Computed values

crystal	method	remark	thermodynamic threshold energy at 0 K [eV]
gas-phase dissociative ionization e⁻ + YEtCl2 → YEtCl + Cl⁺ + 2 e⁻	ωB97M-V//ωB97X-D3(BJ)	not checked against measurements	18.58